Computed values

[r2SCAN meta-GGA] Ca₂FeIr₂ (Immm): ΔEf = -0.4 eV/atom
[r2SCAN meta-GGA] Ba2CaPt2 (P4/mbm): ΔEf = -0.8 eV/atom